DFT results

Compound; Space group; Case; Theory; Remark; Work function [eV]
Co (cobalt); P63/mmc, hexagonal; (0 1 -1 10) surface, stepped surface with (0001) terraces, unreconstructed; LDA on rescaled PBEsol geometries; not checked against measurements; 5.13